Simulation summary

r2SCAN run on Nb2Mo6CN7 (P3m1), P substituting for N (site 6 of 7), 3.57% P (remark: doubtful: the cells may differ in a second way, such as a distortion that only some of them made, so their differences needn't come from the stated change) finished: D(E) averaged from about 0.4 eV below to about 0.4 eV above EF = 0.300 states/eV per atom
HSE06 run on orthorhombic Mg5ZnGa6 (#71), (001) facet, d_slab = 19.0 Å finished: calculated bandgap = 0.00 eV
HSE06 run on Ba2Cu3BiO6 (P4/mmm), (101) surface, 7.3 Å film finished: calculated bandgap = 0.00 eV
r2SCAN run on Ga3Al3P5Sb (P3m1), neutral P vacancy (site 1 of 5), 36-atom cell finished: mean outward NN displacement Δr around the defect = -0.223 Å, maximum host-atom displacement = 0.309 Å